| crystal | space group | system | method | remark | average defect scattering rate of 2 THz phonons from the force-constant difference alone [ns⁻¹] | average defect scattering rate of 3 THz phonons from the force-constant difference alone [ns⁻¹] | average defect scattering rate of 4 THz phonons from the force-constant difference alone [ns⁻¹] | average defect scattering rate of 6 THz phonons from the force-constant difference alone [ns⁻¹] | average defect scattering rate of 8 THz phonons from the force-constant difference alone [ns⁻¹] | average defect scattering rate of 12 THz phonons from the force-constant difference alone [ns⁻¹] |
|---|---|---|---|---|---|---|---|---|---|---|
| 4H-SiC | P6₃mc | Sb_C defect, 4H polytype, hexagonal (h) C site, charge +1, no free-carrier scattering, 1e20 defects/cm³ | PBEsol (partly with r2SCAN force constants) + T-matrix and Boltzmann transport | the same calculation in r2SCAN missed its lab check on dopants that give free carriers; the defect's scattering is probably a little low; from a small supercell, whose images affect the defect strongly | 0.12 | 0.63 | 2.2 | 26 | 170 | 82 |